At the r²SCAN level, Ce2W9O27 (space group P2/m) shows a density of 7.63 g/cm³, a cohesive energy of 6.62 eV/atom and a states at Fermi level of 0.223 per eV per atom.
According to r²SCAN, Rb2TlAgBr6 (space group Fm-3m) has a density of 4.70 g/cm³, an energy above competing phases of -2 meV/atom, a cohesive energy of 2.61 eV/atom and a states at Fermi level of 0.14 per eV per atom.
At the r2SCAN+rVV10 level, BeB7 (space group C2/m) shows a density of 2.40 g/cm³, an energy above competing phases of -51 meV/atom and a cohesive energy of 6.09 eV/atom.
According to r²SCAN, LaCd3Bi3 (space group Cm) has a density of 7.95 g/cm³, an energy above competing phases of 35 meV/atom, a cohesive energy of 2.35 eV/atom and a states at Fermi level of 0.00 per eV per atom.
According to r²SCAN, NbSn12 (space group Cmmm) has a density of 7.03 g/cm³, an energy above competing phases of 122 meV/atom, a cohesive energy of 3.41 eV/atom and a states at Fermi level of 0.50 per eV per atom.
At the r2SCANh level, Ba2TaMoO6 (space group Fm-3m) shows a density of 7.82 g/cm³.
According to r2SCAN+U, RbTiF4 (space group Cmcm) has a density of 3.40 g/cm³ and an energy above competing phases of -44 meV/atom.
In experiments on KMnCl3 (tetragonal perovskite), the density is 2.67 g/cm³ (flotation in toluene). According to GGA-PBE, KMnCl3 (potassium manganese chloride) (space group Pnma) has a density of 2.66 g/cm³, an energy above competing phases of 3 meV/atom and a cohesive energy of 3.30 eV/atom.